crystal & system & method & remark & segregation energy from the film's middle (negative if favorable) [eV per N] \\
\hline
substrate-free Hf$_{0.5}$Zr$_{0.5}$O$_2$ film 6 cation layers thick, cut parallel to the (001) plane of the monoclinic P21/c crystal & Hf and Zr in alternate planes, 2×1 cell, bare, doped with 1 N for O and 1 F for O per 53 Å² cell, dopants in the outermost cation layer at the face with the lower vacuum level before doping & r2SCAN+rVV10 & this method missed its lab check & -0.866 \\
suspended 6-cation-layer-thick TiO$_2$ membrane cut parallel to the (101) plane of anatase (I41/amd) & 2×1 cell, bare, doped with 2 N for O and 1 O vacancy per 39 Å² cell, dopants in the outermost cation layer & PBEsol on r2SCAN+rVV10 geometries & the same calculation in r2SCAN+rVV10 missed its lab check & -0.080 \\
slab model of the orthorhombic Pca21 HfO$_2$ (100) surface (free-standing, 6 cation layers) & polar axis c, 1×2 cell, bare, doped with 1 N for O and 1 F for O per 51 Å² cell, dopants in the second cation layer & PBEsol on r2SCAN+rVV10 geometries & the same calculation in r2SCAN+rVV10 missed its lab check; the doped film is only metastable; the doped film is only metastable with the dopants in the middle & -0.133 \\